## tetragonal CoFeMn (I4mm)
PET-OMat-S (machine-learned potential) results
VRH shear modulus G: 88.83 GPa
Hill Young's modulus EH: 217.4 GPa
elastic constant C11: 304.1 GPa
elastic constant C12: 5.02 GPa
elastic constant C13: 88.90 GPa
elastic constant C33: 205.8 GPa

## ordered GaSe0.5S0.5, 2D sheet
r2SCAN results
remark: doubtful
EA: 3.75 eV

## rhombohedral NbTaCu2O6 (R32), periodic 2/2 multilayer
LDA results
ρ_calc: 7.720 g/cm^3
mean nearest-neighbour distance: 1.944 Å
a: 5.114 Å
c: 28.31 Å
mean interatomic distance between niobium and its 6 nearest neighbouring atoms: 1.992 Å
mean interatomic distance between tantalum and its 6 nearest neighbouring atoms: 1.989 Å

## ordered InTe0.5Se0.5, 2D sheet, 2L, θ = 180°, Se atop Te
PBE+D3(BJ) results
remark: doubtful
EA: 4.16 eV

## VTeSe, sheet, two layers, turned 180°, Se over V
PBE+D3(BJ) results
a: 3.415 Å
mean nearest-neighbour distance: 2.552 Å
separation of the outermost nuclei along the surface normal: 9.783 Å
center-to-center interlayer distance: 6.436 Å

## orthorhombic PtNi2Si (Pmm2)
PBE results
heat of formation: -0.34 eV/atom

## PtNiSi2 (Pmn21)
PET-OMat-S (machine-learned potential) results
cell volume per atom: 13.8 Å³ per atom

## orthorhombic PdZrSi2 (Pmn21)
PET-OMAD-S (machine-learned potential) results
heat of formation: -0.74 eV/atom

## Bi2SeTe2, 2D sheet, bilayer, parallel stacking, Te over Se
PBE+D3(BJ) results
remark: doubtful
EA: 5.12 eV

## cubic ZnCoRuSi (F-43m)
SevenNet-l3i5 (machine-learned potential) results
VRH shear modulus G: 31.89 GPa
Hill Young's modulus EH: 91.10 GPa
elastic constant C11: 262.6 GPa
elastic constant C12: 185.6 GPa
elastic constant C44: 28.11 GPa
highest zone-center phonon frequency of the computed cell: 249.5 cm⁻¹

## trigonal NiCoTe4 (P-3m1), periodic 2/2 multilayer
PBEsol results
N(E) within ~0.4 eV of EF: 0.577 states/eV per atom

## monoclinic NiPt2TiSi4 (Pm)
PBE results
remark: doubtful: the average over energy may be far from the value at the Fermi level itself, and can even change the other way
N(E) within ~0.4 eV of EF: 0.536 states/eV per atom

## Pd2SnPtTe4 (P-1), 2 + 2 superlattice
PBEsol results
cell volume per atom: 24.0 Å³ per atom

## trigonal Cu3Pt2Co (P3m1)
MACE-MPA-0 (machine-learned potential) results
elastic constant C44: 56.63 GPa
highest zone-center phonon frequency of the computed cell: 236.8 cm⁻¹
VRH Poisson's ratio: 0.329
longitudinal sound velocity vl (polycrystalline): 4.579 km/s
speed of sound (shear waves, polycrystal): 2.311 km/s
Debye temperature (elastic): 324.7 K

## cubic NiPtSi (F-43m)
LDA results
heat of formation: -0.63 eV/atom

## Mg2ZnCuO4 (P-6m2), 1 + 1 superlattice
PBEsol results
ρ_calc: 4.545 g/cm^3
mean nearest-neighbour distance: 2.014 Å
a: 3.489 Å
c: 8.370 Å
mean interatomic distance between zinc and its 5 nearest neighbouring atoms: 2.057 Å
mean interatomic distance between copper and its 5 nearest neighbouring atoms: 2.034 Å

## trigonal Zn2HgCdS4 (P3m1), periodic 1/1 multilayer
Stillinger-Weber (force field) results
cell volume per atom: 22.2 Å³ per atom

## tetragonal GaAlPAs (P-4m2), periodic 4/4 multilayer
PBEsol results
electron effective mass m*: 0.33 m₀

## cubic SnAgNi2 (Fm-3m)
PBE results
theoretical band gap: 0.00 eV

## monoclinic ZnHgSiSe2S2 (C2), periodic 1/1 multilayer
PET-OMAD-S (machine-learned potential) results
heat of formation: -0.48 eV/atom

## TaS2, 2D sheet, two monolayers in the same orientation, sulfur above sulfur
r2SCAN+rVV10 results
E_vac − EF: 5.15 eV

## NbMo3 (R-3m)
LDA results
cell volume per atom: 15.6 Å³ per atom

## hexagonal Zn2Th (P6/mmm)
PBEsol results
N(E) within ~0.4 eV of EF: 0.883 states/eV per atom

## triclinic Ge2SiCAs4O2 (P1), periodic 1/1 multilayer
MACE-MPA-0 (machine-learned potential) results
heat of formation: -0.29 eV/atom